Calculated properties

compound & space group & system & functional & remark & result \\
\hline
the first intermediate in the aqueous cleavage of the Si-O bond of Si(OSiH3)2(OCH3)-OSiH3 (a cluster model of SiO2) by H3PO4 & - & 3 further explicit waters, etchant at 1 mol/L, associative path; at this point: adduct & ωB97M-V/SMD//B3LYP-D4 & - & WBI(Si–O_leaving) 0.67; q_IAO(central Si) 1.85 e; charge of the departing O atom in the intrinsic atomic orbital basis -0.99 e \\
hydroxylated β-Ga2O3(010) with a terminal-OH coverage of 5.8 per nm² and a bridging-OH coverage of 5.8 per nm² & - & reaction O-SnBr3* + H2O → O-SnBr2(OH)* + HBr (co-reactant's ligand exchange; following O-H* + SnBr4 → O-SnBr3* + HBr; the grafted Sn is bonded to one O and two OH of the surface), 1.37 nm² cell & r²SCAN+rVV10 & - & d(Sn-O) of the new bond, product 1.97 Å \\
GaN & #186 & interstitial nickel at an undissociated basal-plane screw dislocation, Burgers vector 1/3⟨11-20⟩, line along ⟨11-20⟩, core structure: shuffle set, in the middle of a six-membered ring, one defect per 12.7 Å of line & dielectric-dependent r²SCAN hybrid on r²SCAN geometries & the same calculation in r2SCAN missed its lab check in Si & dislocation binding energy of the defect with charge +1, positive if attractive 2.30 eV \\
single Mg adatom on the Ti(0001) surface & - & unreacted with the surface & DFT (PBEsol) & the same calculation in r2SCAN+rVV10 missed its lab check; the program warned about an electronic state; the slab's magnetism may be an artefact & adsorption energy relative to the isolated gas-phase atom (positive = exothermic) 2.14 eV \\
C & #227 & defect pair of substitutional Mg and substitutional O (MgC–OC), charge +1, spin 3/2, about Cs symmetry, nucleus: Mg with 1 O at 1.72 Å and 10 C at 1.87 to 2.58 Å, part of the defect, 2.35 Å from the atom with the most spin & PBEsol on HSE06 geometries & the ground state is unsure & e²qQ/h for ²⁵Mg -21.4 MHz; spin-up minus spin-down electron count in the atom's Voronoi cell 0.133 electrons \\
Ge4SeS3 & P-1 & Sb on Se's site, an ordered alloy, with the pure elements as reservoirs & r²SCAN+rVV10 with HSE06 band edges & not checked against measurements & defect formation energy at mid-gap 1.45 eV; most stable charge state with the Fermi level at midgap -1 e \\
bare Ir(111) & - & C atom (in C4H12N2Ti; bonded to 3 H and N; one of 4 alike) of the adsorbed product of the step Ti(NMe2)3* → Ti(NMe2)2* + NMe2* (earlier: Ti(NMe2)4 dissociates at its bond to NMe2), coverage 0.98 per nm² & r²SCAN ΔSCF on r²SCAN+rVV10 geometries & its lab check passed, but had no case like this; the product may have lower forms & C 1s binding energy (referenced to the Fermi level, calibrated to one measured line) 285.30 eV \\
WO3 in the amorphous state & - & reaction W-O + HF → W-F + H-O of one molecule with one W-O bond, lowest found in a search over such bonds & r²SCAN on r²SCAN+rVV10 geometries & barely checked against measurements; a learned potential made the glass; its cells are open ones, with large voids; probably about 0.2 eV too low, to judge by coupled cluster on molecules; the search is unsure in glasses with a metal; the molecule may have easier ways to react; the attacked bond doesn't fully break; a higher saddle may lie on the way & transition state energy ETS (referenced to the free gas and pristine glass) -0.39 eV \\
polar orthorhombic (Pca21) ZrO2 with Lu on 6.25% of the cation sites and compensating vacancies on 1.56% of the O sites & - & (001) film at -2% biaxial strain, one quasi-random Zr30Lu2O63 cell, lowest unconstrained path found for polarization reversal in 32 formula units & DFT (PBEsol) & not checked against measurements & ΔEsw (switching barrier) 23.6 meV per formula unit \\
(0001)-oriented β-Si3N4 with 6.0 NH2 and 6.0 NH surface species per nm² & - & band of the rock of CH2 bonded to two C (the higher in wavenumber of 2 such; one mode per cell) at the reacting site after the step Ru(chd)(CO)3 → Ru(chd)(CO)2* + CO (chd = 1,3-cyclohexadiene), 1.5 nm² cell & DFT (PBEsol) & not checked against measurements; the product may have lower forms & IIR per cell (E ⊥ surface) 0.0 km/mol \\
NO on Ge(100)-(2×1) where every dimer carries one OH on one atom and one H on the other, the OH always on the same side of the row & - & coverage 0.78 per nm², intact & HSE06-D3//r²SCAN+rVV10 & not checked against measurements; at best metastable, as a reacted form is lower in r2SCAN+rVV10 & adsorption energy, negative when adsorption is favourable -0.19 eV \\
clean m-HfO2(001) & - & F atom (bonded to N; one of 2 alike) of intact adsorbed NF3, coverage 0.95 per nm² & r²SCAN ΔSCF on r²SCAN+rVV10 geometries & its lab check passed, but had no case like this; the surface is metastable, as it has a lower form; at best metastable, as a reacted form is lower; less sure, as electrons probably drifted into a level that the hole pulls down & F 1s BE (vs. E_vac of the adsorbate-free surface, one-point calibration to experiment) 694.47 eV \\